Compound  Space group  Functional  net magnetization [Bohr magnetons per atom]
trigonal Zr2InPbC  #164  r2SCAN+rVV10  0.00
orthorhombic Ga3TeS2  #63  HSE06  0.00
orthorhombic ScPtGa  #62  r²SCAN  0.00
hexagonal NaPbNi2Te2  #194  r²SCAN  0.00
cubic MgNbRhZn  #216  r²SCAN  0.00
monoclinic ZrTaVIr3Sn2Bi  #8  r²SCAN  0.00
hexagonal NaPd3Si2  #191  r²SCAN  0.00
tetragonal YBiO4  #90  HSE06+D3  0.00
monoclinic Li7Nb9O18  #8  r²SCAN  0.00
tetragonal Ge7Se12F4  #82  HSE06+D3  0.00
tetragonal Lu3Pd4  #139  r2SCAN+rVV10  0.00
layered α-LiAlO2  -  PBE0  0.00